First-principles data

Formula, Case, Method, Remark, Result
amorphous InGaZnO4, "In atom (neighbours O at 2.09, 2.14, 2.20, 2.28 and 2.31 Å; H at 1.83 Å; nearest metal Zn at 3.00 Å; 1.83 Å from the defect) at an O vacancy holding one H (charge -1; as H on metal; the missing O was bonded to 3 In and 1 Zn; nearest metals Zn at 1.7 Å, In at 2.0 Å, In at 2.3 Å, In at 2.3 Å and Zn at 3.0 Å)", r2SCAN ΔSCF, "not checked against measurements; a learned potential made the glass; it may ionize in a larger cell; metals trap two of the electrons, and in HSE06 such forms are almost never as stable as charge +1; without the cell's charged background, about 0.2 eV higher per unit of positive charge", core-level In 3d binding-energy shift (relative to its element's mean in the defect-free film) -0.31 eV
amorphous In-Ga oxide (In:Ga = 3:1), "In atom (with a share of the trapped electrons; neighbours O at 2.05, 2.19, 2.28 and 2.57 Å; nearest metal Ga at 2.56 Å; 3.24 Å from the defect) at interstitial H (charge -1; as a hydroxyl; nearest metals In at 2.7 Å, In at 2.7 Å, In at 2.7 Å, Ga at 2.8 Å and In at 3.2 Å)", HSE06 ΔSCF on r2SCAN geometries, "not checked against measurements; a learned potential made the glass; metals trap two of the electrons, and in HSE06 such forms are almost never as stable as charge +1; includes a lasting rearrangement of the glass; without the cell's charged background, about 0.2 eV higher per unit of positive charge", core-level In 3d binding-energy shift (relative to its element's mean in the defect-free film) -0.37 eV
bixbyite In2O3, "O–Sn complex (O_i–Sn_In), charge +1, on the In site with 6 O at 2.13 to 2.23 Å, atom: In with 7 O at 2.15 to 2.23 Å, 2.2 Å from the defect", r2SCAN ΔSCF, "such values missed their lab check, which had only other elements", core-level In 3d binding-energy shift (relative to the same site in the perfect crystal) 0.32 eV; core-level In 3d binding-energy shift (relative to the mean over In's sites in the perfect crystal) 0.33 eV; initial-state part of the In 3d shift (relative to the same site in the perfect crystal) 0.27 eV; final-state (screening) part of the In 3d shift (relative to the same site in the perfect crystal) 0.05 eV
amorphous In-Ga-Zn oxide (In:Ga:Zn = 3:1:1), "In atom (with a share of the trapped electrons; neighbours O at 2.08, 2.16 and 2.18 Å; nearest metal Ga at 2.69 Å; 3.93 Å from the defect) at interstitial H (charge -1; as a hydroxyl; nearest metals In at 2.4 Å, In at 2.5 Å, In at 2.9 Å, Ga at 2.9 Å and Ga at 3.3 Å)", HSE06 ΔSCF on r2SCAN geometries, "not checked against measurements; a learned potential made the glass; metals trap two of the electrons, and in HSE06 such forms are almost never as stable as charge +1; without the cell's charged background, about 0.2 eV higher per unit of positive charge", core-level In 3d binding-energy shift (relative to its element's mean in the defect-free film) -0.53 eV
non-crystalline In–Ga–Zn oxide with [In]:[Ga]:[Zn] = 1:2:1, "In atom (neighbours O at 2.04, 2.13, 2.25 and 2.40 Å; H at 1.78 Å; nearest metal Ga at 3.05 Å; 1.78 Å from the defect) at interstitial H (charge -1; as H on metal; nearest metals In at 1.8 Å, In at 2.6 Å, In at 3.2 Å, In at 3.4 Å and Ga at 3.4 Å)", HSE06 ΔSCF on r2SCAN geometries, "not checked against measurements; a learned potential made the glass; usually not the lowest form at this charge; without the cell's charged background, about 0.2 eV higher per unit of positive charge", core-level In 3d binding-energy shift (relative to its element's mean in the defect-free film) 0.19 eV
non-crystalline In–Ga–Zn oxide with [In]:[Ga]:[Zn] = 5:1:6, "In atom (neighbours O at 2.08, 2.12, 2.13, 2.15, 2.26 and 2.46 Å; nearest metal Zn at 3.02 Å), defect-free quenched configuration #4", r2SCAN ΔSCF, not checked against measurements; a learned potential made the glass, core-level In 3d binding-energy shift (relative to its element's mean in the defect-free film) -0.26 eV
non-crystalline In–Ga–Zn oxide with [In]:[Ga]:[Zn] = 5:1:3, "In atom (neighbours O at 2.05, 2.10, 2.10, 2.15 and 2.17 Å; nearest metal Ga at 3.00 Å), defect-free quenched configuration #3", LAK ΔSCF on r2SCAN geometries, not checked against measurements; a learned potential made the glass, core-level In 3d binding-energy shift (relative to its element's mean in the defect-free film) -0.17 eV
non-crystalline In–Ga–Zn oxide with [In]:[Ga]:[Zn] = 3:1:2, "In atom (neighbours O at 2.10, 2.20, 2.23, 2.24 and 2.25 Å; H at 1.96 Å; nearest metal Zn at 3.08 Å; 1.96 Å from the defect) at an O vacancy holding one H (charge -1; as H on metal; the missing O was bonded to 3 In; nearest metals In at 1.5 Å, In at 2.2 Å, Ga at 2.5 Å, In at 2.7 Å and In at 3.5 Å)", LAK ΔSCF on r2SCAN geometries, "not checked against measurements; a learned potential made the glass; it may ionize in a larger cell; metals trap two of the electrons, and in HSE06 such forms are almost never as stable as charge +1; includes a lasting rearrangement of the glass; without the cell's charged background, about 0.2 eV higher per unit of positive charge", core-level In 3d binding-energy shift (relative to its element's mean in the defect-free film) -0.07 eV
non-crystalline In–Ga–Zn oxide with [In]:[Ga]:[Zn] = 2:1:1, "In atom (with a share of the trapped electrons; neighbours O at 2.11, 2.17, 2.20 and 2.21 Å; nearest metal In at 2.86 Å; 3.76 Å from the defect) at an O vacancy holding one H (charge -1; as H on metal; the missing O was bonded to 1 In and 2 Ga; nearest metals Ga at 1.9 Å, In at 2.0 Å, Ga at 2.7 Å, Zn at 3.1 Å and Zn at 3.3 Å)", LAK ΔSCF on r2SCAN geometries, "not checked against measurements; a learned potential made the glass; it may ionize in a larger cell; metals trap two of the electrons, and in HSE06 such forms are almost never as stable as charge +1; without the cell's charged background, about 0.2 eV higher per unit of positive charge", core-level In 3d binding-energy shift (relative to its element's mean in the defect-free film) -0.63 eV
non-crystalline In–Ga–Zn oxide with [In]:[Ga]:[Zn] = 4:2:3, "In atom (neighbours O at 2.16, 2.17, 2.20, 2.25 and 2.26 Å; H at 1.86 Å; nearest metal In at 3.16 Å; 1.86 Å from the defect) at interstitial H (charge -1; as H on metal; nearest metals In at 1.9 Å, In at 2.1 Å, In at 3.0 Å, Zn at 3.3 Å and Ga at 3.6 Å)", HSE06 ΔSCF on r2SCAN geometries, "not checked against measurements; a learned potential made the glass; usually not the lowest form at this charge; without the cell's charged background, about 0.2 eV higher per unit of positive charge", core-level In 3d binding-energy shift (relative to its element's mean in the defect-free film) -0.46 eV
a-In-Ga-O (cation ratio In:Ga = 1:1), "In atom (with a share of the trapped electrons; neighbours O at 2.14, 2.16 and 2.17 Å; nearest metal Ga at 2.67 Å; 3.5 Å from the defect) at interstitial H (charge -1; as a hydroxyl; nearest metals Ga at 2.4 Å, Ga at 2.5 Å, In at 2.7 Å, In at 2.7 Å and Ga at 2.7 Å)", LAK ΔSCF on r2SCAN geometries, "not checked against measurements; a learned potential made the glass; metals trap two of the electrons, and in HSE06 such forms are almost never as stable as charge +1; includes a lasting rearrangement of the glass; without the cell's charged background, about 0.2 eV higher per unit of positive charge", core-level In 3d binding-energy shift (relative to its element's mean in the defect-free film) -0.51 eV
non-crystalline In–Ga–Zn oxide with [In]:[Ga]:[Zn] = 10:1:1, "In atom (neighbours O at 2.10, 2.12, 2.18, 2.22, 2.28 and 2.43 Å; nearest metal Zn at 3.14 Å), defect-free quenched configuration #3", LAK ΔSCF on r2SCAN geometries, not checked against measurements; a learned potential made the glass, core-level In 3d binding-energy shift (relative to its element's mean in the defect-free film) 0.03 eV